Calculated properties

According to r²SCAN, GdZnSn [P63/mmc] has a calculated band gap of 0.00 eV.